DFT results

With HSE06 on r2SCAN geometries, we obtain for an O atom (bonded to 3 Ga; 2.58 Å from the defect) at an O vacancy (charge +2; the missing O was bonded to 1 In and 2 Ga; nearest metals Ga at 1.9 Å, Ga at 2.2 Å, In at 2.7 Å, Ga at 3.2 Å and Zn at 3.5 Å) in a-InGaZnO4 (low density, 5.24 g/cc) (remark: such values missed their lab check; a learned potential made the glass) an electric quadrupole coupling constant C_Q of the O-17 nucleus of 6.97 MHz.